Simulation summary

In4SSeTe2, 2D slab; DFT (PBEsol) (remark: doubtful: it includes the strain energy of another functional's geometry); energy of mixing from In4Se3S and In4Te3S as such sheets: 0.068 meV/atom